{"formula": "ScAlN₂(11-20) surface", "sg": "R3m", "case": "6.5 Å thin film", "xc": "vdW-DF-cx", "electron affinity (EA) [eV]": 2.03}
{"formula": "BeCo₂Si(110) surface", "sg": "Fm-3m", "case": "7.5 Å thin film", "xc": "AM05", "work function [eV]": 5.08}
{"formula": "In₅N₂P₃(100) surface", "sg": "Imm2", "case": "7.8 Å thin film", "xc": "DFT-PBEsol", "ionization potential (IP) [eV]": 5.24}
{"formula": "SiO₂ (silicon dioxide)", "sg": "P6₃22", "measured": "SiO2 (quartz, P3121): band gap = 9.0 eV (approximate)", "xc": "HSE06@PBE", "calculated max. energy gap near E_F [eV]": 7.255, "calculated electronic gap between occupied and empty levels [eV]": 7.255}
{"formula": "Hg5SSe2Te2", "sg": "R3m", "case": "(11-20) surface, 6.6 Å film", "xc": "DFT-PBE", "ionization potential (IP) [eV]": 5.07}
{"formula": "Ge₃Si₅", "sg": "Pm", "case": "As_Si (site 1 of 5), 1 of 20 replaced", "xc": "MACE-MPA-0 (machine-learned potential)", "energy of substitution [eV]": 0.10}
{"formula": "InGa₄AlSb₆", "sg": "P3m1", "case": "Cd_Ga (site 4 of 4), 1 of 12 replaced", "xc": "DFT-PBE", "lattice parameter along the a axis [Å]": 4.461, "unit cell dimension c [Å]": 21.86, "⟨d_NN⟩ (dopant site, 4-fold coordination) [Å]": 2.813, "atomic volume change ΔΩ/Ω_0 [%]": 0.714}
{"formula": "AlB₃N₄", "case": "2D sheet", "xc": "rSCAN", "remark": "doubtful: it includes the strain energy of another functional's geometry", "E_mix (reference: BN and AlN sheets of the same type) [meV per atom]": 277.9}
{"formula": "CoNiGeSi(100) surface", "sg": "P2₁", "case": "4.6 Å thin film", "xc": "DFT-PBE", "work function [eV]": 4.69}
{"formula": "LaYO₃ (lanthanum yttrium oxide)", "sg": "P3m1", "xc": "MACE-MPA-0+D3(BJ) (machine-learned potential)", "heat of formation [eV/atom]": -3.69}
{"formula": "1T-hafnium disulphide", "sg": "P-3m1", "case": "2D sheet, layer count 2", "xc": "DFT (LDA)", "ionization potential (IP) [eV]": 6.37}
{"formula": "beta-germanium(IV) nitride(0001) surface", "case": "6.2 Å thin film", "xc": "DFT-PBEsol", "ionization potential (IP) [eV]": 6.26}